First-principles data

## Nb2TiMoC4 (I-4m2), (100) surface, 8.8 Å film
HSE06 hybrid DFT results
density of states within about 0.2 eV of the Fermi energy: 0.372 states/eV per atom

## Hg2Zn2Se3Te (No. 115), F_{i}^{×}, 32-atom cell
GGA-PBEsol results
computed E_LUMO − E_HOMO: 0.000 eV

## wurtz-stannite Cu2CdSnS4, Zn_{Cd}, 1 in 4
r2SCAN+SOC results
remark: doubtful: it includes the strain energy of another functional's geometry
energy of substitution: -0.25 eV

## Ba3MgGe2 (No. 72), (010) face, 7.7 Å film
GGA-PBEsol results
E_vac − E_CBM: 0.60 eV

## CdHg2S3 (Imm2), (100) surface, 10.4 Å film
r2SCAN+SOC results
remark: doubtful: it includes the strain energy of another functional's geometry
specific surface energy: 0.32 J/m^2

## IrCuO4 (No. 109), Vac_{O}^{×} (next to 1 Cu and 2 Ir), 24-atom cell, from the pure elements
r2SCAN meta-GGA results
defect formation enthalpy ΔHf: 2.87 eV

## Mn2Ni5Ge (No. 55), Zn_{Ni} (site 3 of 3), 1 in 20
r2SCAN+rVV10 results
remark: doubtful: it includes the strain energy of another functional's geometry
energy of substitution: 0.25 eV

## In8N3As5 (No. 119), Vac_{As}^{×} (site 1 of 2), 32-atom cell
r2SCAN+D3(BJ)-ATM results
density of states within about 0.4 eV of the Fermi energy: 0.157 states/eV per atom

## PtPd5GeSi2 (No. 38), (010) face, 22.3 Å film
HSE06 hybrid DFT results
density of states within about 0.2 eV of the Fermi energy: 0.155 states/eV per atom

## TaAs2 (No. 139)
r2SCAN meta-GGA results
length of lattice vector a: 3.420 Å
unit-cell edge length c: 8.527 Å
mass per unit volume: 11.01 g/cm³
avg. NN distance rNN: 2.759 Å
shortest interatomic contact: 2.747 Å
experiment: TaAs2 (NbAs2 type, C2/m): density 10.34 g/cm³ (X-ray density, X-ray diffraction)

## VCu2 (No. 139), (001) face, 11.3 Å film
GGA-PBEsol results
specific surface energy: 1.95 J/m^2

## ordered SnS1.5Te0.5 (No. 156), Bi_{Te}, 1 in 4
r2SCAN+rVV10 results
remark: doubtful: it includes the strain energy of another functional's geometry
energy of substitution: 0.18 eV